Zr4Cu2O [Fd-3m]
functional: r2SCAN
C11: 233 GPa
C12: 99.6 GPa
C44: 62.6 GPa